First-principles data

When Ti2IrSi5 (C222) is calculated with WC, the density of states within about 0.2 eV of the Fermi level is 0.483 states/eV per atom.